Computed values

When an ordered alloy formed by replacing 1 out of every 8 N atoms with S in TiN (space group Fm-3m, no. 225) (neutral Ti8N7S cell of symmetry Fm-3m, in tension along [100], other stresses relaxed) is calculated with r2SCAN, the d_min(Ti–S) at peak stress (neighbor pairs of the unstrained lattice) is 2.3 Å, the d_max(Ti–S) at peak stress over pairs that are neighbors at zero strain is 2.75 Å, the d_min(Ti–N) at peak stress (neighbor pairs of the unstrained lattice) is 1.94 Å and the d_max(Ti–N) at peak stress over pairs that are neighbors at zero strain is 2.50 Å.